First-principles data

## gas-phase reaction Co(Me-amd)2 → Co(Me-amd)(CH3) + CH3NCNCH3, Me-amd: N,N'-dimethylacetamidinate
rev-vdW-DF2//PBE0-D3(BJ) results
remark: not checked against measurements; a ground state's spin is unsure
enthalpy of reaction at 298 K: 212.1 kJ mol⁻¹

## Zr(NMe2)4 adsorbed on hydroxylated monoclinic HfO2(-111), with 2.3 terminal OH, 2.3 bridging OH and 2.3 H2O per nm², coverage 0.76 per nm², reacted: ZrC8H26N4 (with H2 from the surface, on O)
HSE06-D3//r²SCAN+rVV10 results
remark: not checked against measurements; other products may be lower
adsorption energy with surface reaction, referenced to the gas-phase molecule (exothermic negative): -2.23 eV

## C + Bi system (two neutral atoms in free space), lowest-energy electronic solution found, head-on encounter, energy as E_CM
scalar-relativistic Hartree-Fock results
remark: not checked against measurements
minimum approach distance at an energy of 300 eV: 0.687 Å
minimum approach distance at an energy of 1000 eV: 0.4695 Å
minimum approach distance at an energy of 3000 eV: 0.3097 Å

## gaseous V(O)H3
PBE0-D3(BJ) results
μ: 1.90 D
HOMO energy, E_HOMO: -9.47 eV
calculated ΔE_HOMO-LUMO: 6.14 eV
E_ZPE: 59.8 kJ mol⁻¹
molar entropy under standard conditions of pressure, 298 K: 247 J/(mol K)
harmonic frequency of the mode with the highest IR intensity: 1868 cm⁻¹

## amorphous In-Ga oxide (In:Ga = 1:5), In atom (bonded to 6 O; to 5 O without the defect; 3.92 Å from the defect) at interstitial H (charge -1; as H on metal; nearest metals Ga at 1.7 Å, Ga at 1.8 Å, Ga at 2.3 Å, Ga at 2.8 Å and In at 3.3 Å)
r2SCAN results
remark: such values missed their lab check, which had only other elements; a learned potential made the glass; usually not the lowest form at this charge
¹¹⁵In NMR quadrupolar coupling parameter C_Q: 308 MHz
asymmetry parameter of the nuclear quadrupole interaction: 0.87

## hydrogen adatom on oxygen-precovered molybdenum (110) (9.1 × 10¹⁴ O atoms/cm²), A = 1.75 nm²
RPBE//rev-vdW-DF2 results
remark: the same calculation in rev-vdW-DF2 missed its lab check on clean surfaces
formation energy referenced to gas-phase H2: -0.40 eV

## alpha-quartz SiO2 [P3221], H–B defect pair (H_i–B_Si), charge -1, spin 1/2, about C1 symmetry, nucleus: O with 1 B at 1.47 Å and 1 Si at 1.58 Å, 2.21 Å from the atom with the most spin
DD-PBE0 on HSE06 geometries results
remark: this charge is never the stable one
¹⁷O hyperfine coupling (A_xx + A_yy + A_zz)/3: -21.7 MHz
¹⁷O dipolar hyperfine coupling T (A∥ = a_iso + 2T): -6.94 MHz
quadrupolar coupling constant χ of oxygen-17: -6.28 MHz
Voronoi spin population of the atom: 0.035 electrons

## indium-doped wurtzite GaN (8.33% of cation sites), (0001) film, biaxial strain ε = +1%, one quasi-random cation arrangement in a Ga44In4N48 cell
r²SCAN+rVV10 results
mean net Bader charge of Ga: 1.66 e
mean net Bader charge of In: 1.58 e
mean net Bader charge of N: -1.65 e

## a-Si3N4 with an areal density of 4.3 per nm² for NH2 and 4.3 per nm² for NH, reaction N-H* + butanal → N-(butanal·H)*, supercell area 1.16 nm², p_gas = 10 Pa
transition-state theory on ωB97M-V//r²SCAN+rVV10 results
remark: r2SCAN+rVV10 missed its lab check on sticking probabilities; its edge-sharing tetrahedra may be unusually reactive; one patch of a glass that a learned potential made; the slab has a lower form; with estimated vibrations
log10 of the first-order rate constant for reaction of the adsorbed species, in s⁻¹, at 250 °C: 2.2

## magnesium- and zirconium-codoped wurtzite AlN, with 12.5% and 12.5% of cation sites occupied, respectively, zero external stress, random alloy modelled by one Al36Mg6Zr6N48 SQS
LDA results
remark: the same calculation in r2SCAN+rVV10 missed its lab check
high-frequency relative permittivity ε_∞ perpendicular to c: 5.11
high-frequency relative permittivity ε_∞ along c: 5.41

## WCl3 adsorbate on W(110)
detailed balance with unit sticking on rev-vdW-DF2 results
remark: this method missed its lab check on binding energies; some starts fell apart, so it may be short-lived
desorption rate constant at 200 °C, log10(k/s⁻¹): -42.2
desorption rate constant at 300 °C, log10(k/s⁻¹): -31.7
desorption rate constant at 400 °C, log10(k/s⁻¹): -24.3

## magnesium- and tantalum-codoped wurtzite GaN, with 25% and 12.5% of cation sites occupied, respectively, zero external stress, random alloy modelled by one Ga30Mg12Ta6N48 SQS
r2SCAN results
remark: not checked against measurements
static dielectric constant perpendicular to c at fixed strain: 10.35
ε_∥(0) for E ∥ c at fixed strain: 12.03

## bond breaking in a free MnF molecule to give neutral Mn and F atoms
CCSD(T)//ωB97X-D3(BJ) results
remark: not checked against measurements
bond cleavage energy at 0 K: 4.62 eV

## a-In–Ga–Zn–O with cation ratio In:Ga:Zn = 2:1:1, O atom (bonded to 2 In, 1 Ga and 1 Zn at 1.83 to 2.27 Å), quenched, defect-free, sample ID 3
r²SCAN with semicore states results
remark: such values missed their lab check; a learned potential made the glass
¹⁷O C_Q: 2.26 MHz

## MoN [Pnma], silver impurity atoms dissolved, chemical potentials bounded by the elemental phases or spontaneous vacancy formation, competing compounds not considered
r2SCAN results
remark: not checked against measurements; the perfect host can distort, which makes this less sure; this route is in doubt
equilibrium activation energy for diffusion by the interstitial mechanism, relative to its most stable site (Mo-rich limit): 8.88 eV
equilibrium activation energy for diffusion by the interstitial mechanism, relative to its most stable site (N-rich limit): 9.91 eV

## bulk zinc blende (F-43m) AlN
r²SCAN on r²SCAN+rVV10 geometries results
remark: not checked against measurements
total energy minus that of bulk wurtzite (B4, P63mc): 48.1 meV per cation